Calculated properties

The neutral O interstitial (Oᵢ) in intermetallic Ca₈Y (space group I4/mmm, no. 139) (27-atom cell) was studied in PBEsol, where its density of states within about 0.4 eV of the Fermi energy equals 1.281 states/eV per atom.
The (11-20) surface of Ti3AgS6 (space group R-3) (11.7 Å film) was studied in LDA, where its work function Φ equals 5.53 eV.
Within mBJ, BeZn3Te4 (space group P-4m2) is found to have a calculated largest E_g near the Fermi energy of 2.706 eV and a calculated electronic gap between occupied and empty levels of 2.706 eV.
A freestanding sheet of ordered Mg₀.₅Cd₀.₅I₂ (space group P2/m, no. 10) (2 layers) was studied in r2SCAN, where its conduction band minimum below the vacuum level equals 4.00 eV.
Within HSE06, the (101̄0) surface of yttrium rhodium silicide Y₂Rh₃Si (space group P6₃/mmc, no. 194) (9.5 Å film) is found to have a calculated E_g of 0.00 eV.
Within MS-PBEl, S replacing Te (S_Te) (next to 4 Ba and 2 La) in barium lanthanum telluride BaLaTe₂ (space group P4/mmm, no. 123) (1 in 16) (remark: doubtful: it includes the strain energy of another functional's geometry) is found to have a ΔE_sub of -0.58 eV.
the lead oxide PbO (space group P6₃mc, no. 186) was studied in r2SCAN, where its hole effective mass m_h* harmonically averaged over directions equals 1.265 m_0.
Within PBEsol, the neutral C interstitial (Cᵢ) in intermetallic Sc₄PdGa₃ (space group Pmm2, no. 25) (32-atom cell, from the pure elements) is found to have a formation enthalpy of -0.13 eV.
Within PBEsol, a neutral vacant Ti site (Va_Ti) (13-fold site) in intermetallic Ti₄MnCu (space group P4/mmm, no. 123) (24-atom cell, from the pure elements) is found to have a formation enthalpy of 3.64 eV.
Within HSE06, bandylite (H₄CuBO₄Cl) is found to have a calculated electronic gap between occupied and empty levels of 3.564 eV and a largest single-site spin moment (m_max) of 0.808 μ_B.
Sn substituting for Al in YMnAlS4 (space group Imma) (1 in 4) was studied in EV93 (remark: not the ground state; doubtful: the moment doesn't fit the electron count, so bands are partly filled on this k-mesh), where its calculated electronic gap between occupied and empty levels equals 0.000 eV.
Within HSE06, W replacing Ca (W_Ca) in C14 Laves phase CaCd₂ (1 in 12) is found to have a density of states within about 0.4 eV of the Fermi energy of 0.435 states/eV per atom.
Mo replacing Ta (Mo_Ta) in a sheet of platinum tantalum selenide PtTa₂Se₆ (1 in 6) was studied in HSE06 (remark: doubtful), where its work function Φ equals 5.12 eV.
The (11-20) surface of HgGeSe (space group P3m1) (5.9 Å film) was studied in r2SCAN (remark: doubtful: it includes the strain energy of another functional's geometry), where its surface energy σ equals 0.13 J/m².
Within PBEsol, the (1 0 0) surface of intermetallic HfAg₃ (space group P4/nmm, no. 129) (8.0 Å film) is found to have a surface energy σ of 1.52 J/m².
Within rVV10, a freestanding sheet of ordered HfSe₁.₅Te₀.₅ (space group Pm, no. 6) (2 layers) is found to have a cleavage energy of 0.40 J/m².
Within r²SCAN+SOC, the neutral B interstitial (Bᵢ) in hafnium titanium aluminum nitride HfTi₂AlN (space group Cmcm, no. 63) (30-atom cell, from the pure elements) (remark: doubtful: it includes the strain energy of another functional's geometry) is found to have a formation enthalpy of 0.72 eV.
Within HISS+SOC, a (010) slab of intermetallic Zr₃Pt₃ZnAl₂ (about 12 Å thick ({10-10} on the underlying hexagonal axes), with Ni for the outermost Pt) is found to have a calculated E_g of 0.00 eV.
Ga₂AlN₂As (space group P3m1, no. 156) was studied in HSE06, where its bulk elastic modulus equals 131 GPa.
Within HSE06, the (112̄0) surface of Sr₂AsI (space group R3̄m, no. 166) (4.6 Å film) is found to have an E_vac − E_VBM of 3.93 eV.
The (0 1 0) surface of strontium copper oxide Sr₃Cu₂O₅ (space group Immm, no. 71) (5.9 Å film) was studied in vdW-DF-cx, where its E_vac − E_VBM equals 3.21 eV.
A neutral Sn vacancy in a sheet of Cu2SnCl6 (36-atom cell) was studied in HSE12s, where its E_vac − E_VBM equals 6.46 eV.
Within HSE06, the (0 1 0) surface of indium aluminum antimonide In₂AlSb₃ (space group Cm, no. 8) (8.6 Å film) is found to have a calculated E_g of 0.00 eV.
Within TM, the titanium rhodium silicide TiRhSi (space group Pnma, no. 62) is found to have a ΔH_f of -1.05 eV per atom.